First-principles data

When the product complex of the gas-phase ligand exchange Al(CH3CH(CH3)O)(CH3)2 + In(CH3)3 → Al(CH3)3 + In(CH3CH(CH3)O)(CH3)2 (singlet) is calculated with ωB97M-V//ωB97X-D3(BJ) (remark: not checked against measurements), the enthalpy at 298 K relative to the separated reactants is -104.5 kJ/mol.

We ran PBE0-D3(BJ)//ωB97X-D3(BJ) on an intermediate of the gas-phase ligand exchange Ti(N(CH3)2)2Cl2 + SiH2Cl2 → Ti(N(CH3)2)Cl3 + SiH2ClN(CH3)2 (singlet, with both the reactant and the product bonds) (remark: not checked against measurements) and found that its enthalpy at 298 K relative to the separated reactants is -2.9 kJ/mol.

We ran PW6B95-D3(BJ)//ωB97X-D3(BJ) on the reactant complex (RC) of the protolysis Sc(NH2)2Cl(g) + NH3(g) → Sc(NH2)3(g) + HCl(g) (singlet spin state) (remark: not checked against measurements) and found that its enthalpy at 298 K relative to the separated reactants is -110.9 kJ/mol.

We ran PW6B95-D3(BJ)//ωB97X-D3(BJ) on the reactant complex (RC) of the protolysis Ta(OH)3F2(g) + H2O(g) → Ta(OH)4F(g) + HF(g) (singlet spin state) (remark: not checked against measurements) and found that its enthalpy at 298 K relative to the separated reactants is -55.6 kJ/mol.